Computed values

crystal	space group	system	method	remark	result
Sn4NbS6Se4	P3m1, trigonal	-	r²SCAN+D3(BJ)	-	N(E) within ~0.4 eV of EF 0.169 states/eV per atom
layered LiCrO2	R-3m	-1.6% uniaxial strain along [0001]	DFT (PBEsol)	not the ground state	effective mass of electrons 1.14 mₑ
BiPd2Te	P-6m2, hexagonal	-1.2% uniaxial strain along [1-100]	DFT (PBEsol)	-	N(E) within ~0.2 eV of EF 0.506 states/eV per atom; average band velocity magnitude at EF 5.967 10⁵ m/s; elastic strain energy 0.543 meV/atom; stress along the uniaxial loading direction (positive for tension) -0.677 GPa
HfLiNaF6	P312, trigonal	-	WC	doubtful	effective mass of electrons 4.95 mₑ
Tl2ScYSe4	P2/m, monoclinic	-	PBE0	-	calculated bandgap energy 1.91 eV
C2I4O2Pt2	C2/c, monoclinic	+1.6% biaxial strain in the (010) plane, other dimensions held	r²SCAN+SOC	-	calculated bandgap energy 1.75 eV
InB2	P6/mmm, hexagonal	-	WC	-	volume 11.5 Å³ per atom
Zn4Co3Fe	P4/mmm, tetragonal	+3% biaxial strain in the (001) plane	r2SCAN meta-GGA	-	net spin moment 0.85 μB/atom
NiKO6I	P312, trigonal	+1.2% uniaxial strain along [0001]	HSE06 hybrid DFT	-	calculated bandgap energy 3.26 eV
Fe3Ni4Si	I4/mmm	-	optB86b-vdW	-	net spin moment 1.10 μB/atom
Cu3P2O8	P-1, triclinic	-	SCAN+rVV10	not the ground state	net spin moment 0.23 μB/atom
AlIn4CuO8	F-43m, cubic	-	r2SCAN meta-GGA	doubtful: the average over energy may be far from the value at the Fermi level itself, and can even change the other way	near-EF spin polarization -38.69 %